Compound & Theory & Remark & Nearest-neighbour distance from adsorbate Ta to surface Ta [Å] & Shortest O–Ta bond length between adsorbate and surface [Å] & Shortest N–Ta bond length between adsorbate and surface [Å] & Maximum Ta–O bond distance in the adsorbate [Å] & Maximum C–O bond distance in the adsorbate [Å] & Length of the Ta–N bond in the adsorbed state [Å] \\
\hline
Ta(CH$_{3}$OH)(CH$_{3}$O)$_{4}$N adsorbed on the N termination of epsilon-TaN(10-11) & rev-vdW-DF2 & some starts fell apart, so it may be short-lived & 3.18 & 2.10 & 2.03 & 2.22 & 1.44 & 1.90 \\